DFT results

| compound | symmetry | case | functional | remark | result |
|---|---|---|---|---|---|
| the reaction Ta(NH3)F4* → Ta(NH3)F3* + F* on N-terminated ε-TaN(10-11) | - | - | rev-vdW-DF2 | this method puts whole depositions too far uphill | reaction energy at infinite separation of the adsorbed species -0.53 eV |
| wurtzite AlN with Mg and Hf substituting for 12.5% and 12.5% of all cations, respectively, and successively filling neighboring (0001) planes | - | supercell of Al<sub>36</sub>Mg<sub>6</sub>Hf<sub>6</sub>N<sub>48</sub>, σ<sub>ij</sub> = 0 for all components | r2SCAN+rVV10 | - | longitudinal wave velocity along the c axis at constant electric displacement 8.78 km/s |
| substitutional nitrogen on the oxygen site with additional hydrogen in the vicinity of the amorphous Al<sub>2</sub>O<sub>3</sub>/bixbyite In<sub>2</sub>O<sub>3</sub>(001) interface | - | in bixbyite In<sub>2</sub>O<sub>3</sub>, 7.2 Å from interface 1 | DFT (r2SCAN) | one site in one model; a metastable level in HSE06; the passivant doesn't stay bonded at the defect; the same calculation in HSE06 missed its lab check | ε(+3/+2) above E<sub>V</sub> of bixbyite In<sub>2</sub>O<sub>3</sub> 0.77 eV; ε(+2/+1) above E<sub>V</sub> of bixbyite In<sub>2</sub>O<sub>3</sub> 0.29 eV; ε(+1/0) above E<sub>V</sub> of bixbyite In<sub>2</sub>O<sub>3</sub> 0.23 eV |
| a single Ti adatom on Pt(111) | - | - | RPBE | the same calculation in r2SCAN+rVV10 missed its lab check on barriers | hopping barrier along the easiest diffusion direction 0.229 eV |
| dissociation of adsorbed N<sub>2</sub> into 2 N adatoms on Ru(0001) with NH preadsorbed at 9.8 nm⁻² | - | A = 1.02 nm² | optB88-vdW//rev-vdW-DF2 | not checked against measurements; the layer rearranges into a higher form than its reference, and a lower one may exist | reaction energy at infinite separation of the adsorbed species 0.57 eV |
| amorphous In-Ga-Zn oxide (In:Ga:Zn = 1:3:6) | - | O atom (bonded to 2 In, 1 Ga and 1 Zn; 3.23 Å from the defect) at an O vacancy (charge +2; the missing O was bonded to 1 In and 2 Zn; nearest metals In at 2.1 Å, Zn at 2.3 Å, Zn at 3.0 Å, Ga at 3.3 Å and Zn at 3.4 Å) | DFT (r2SCAN) | not checked against measurements; a learned potential made the glass; without the cell's charged background, about 0.2 eV higher per unit of positive charge; with the core hole its sign may differ | O 1s binding energy shift without final-state effects, relative to the O average in the defect-free film 0.85 eV; initial-state ΔBE(O 1s) vs. the same atom without the defect 0.20 eV |
| gaseous Si(OH)2(OEt) | - | name: ethoxodihydroxosilicon | ωB97M-V//ωB97X-D3(BJ) | - | ΔE for cation relaxation from the neutral equilibrium structure -1.59 eV; change in anion energy upon geometry optimization from the neutral structure -0.78 eV |
| orthorhombic Pt<sub>2</sub>Al | Pnma, #62 | r2SCAN-optimized geometry with lattice parameters b < a < c | r2SCAN with spin–orbit coupling + Boltzmann transport with a constant mean free path | the same calculation in r2SCAN missed its lab check | single-band carrier concentration at 295 K from the absolute value of the mean R<sub>H</sub> 3.21 ×10²² cm⁻³; 295 K Hall mobility per nm of MFP 1.16 cm²/(V s) |